| formula | space group | case | theory | remark | result |
|---|---|---|---|---|---|
| GaAs (gallium arsenide) | F-43m | substitutional Cr on the Ga site at the As-core 90° Shockley partial, Burgers vector 1/6⟨112⟩, line along ⟨110⟩, glide plane (111), core structure: glide set, with the double-period reconstruction, one defect per 16.0 Å of line | r2SCAN | not checked against measurements | (+1/0) transition level above the bulk valence band maximum for the defect in bulk material 0.17 eV; (0/-1) transition level above the bulk valence band maximum for the defect in bulk material 0.65 eV |
| SiC | P63mc | Si vacancy at the C core of the Frank partial of vacancy type, 4H polytype, Burgers vector 1/4[0001], line along ⟨11-20⟩, fault plane (0001), lowest core structure found, one defect per 12.3 Å of line | HSE06 on r2SCAN geometries | not checked against measurements; a neighbour fills the vacancy at the core or in the bulk | (+1/-1) transition level above the bulk valence band maximum for the defect in bulk material 2.05 eV; (-1/-2) transition level above the bulk valence band maximum for the defect in bulk material 2.41 eV; (-2/-3) transition level above the bulk valence band maximum for the defect in bulk material 2.68 eV |
| GaN | P63mc | Si on Ga's site at the threading edge (a-type) dislocation, Burgers vector 1/3⟨11-20⟩, line along [0001], glide plane (1-100), core structure: 5/7 ring, one defect per 10.4 Å of line | r2SCAN | not checked against measurements | core-site defect level (+1/0) above bulk E$_v$ 1.19 eV; core-site defect level (0/-1) above bulk E$_v$ 1.87 eV |
| GaP (gallium phosphide) | F-43m | Ge substituting for P at an undissociated screw dislocation, Burgers vector 1/2⟨110⟩, line along ⟨110⟩, core structure: glide set, reconstructed with a double period, one defect per 15.4 Å of line | r2SCAN | not checked against measurements | core-site defect level (+1/-1) above bulk E$_v$ 0.42 eV; (0/-1) transition level above the bulk valence band maximum for the defect in bulk material 0.12 eV |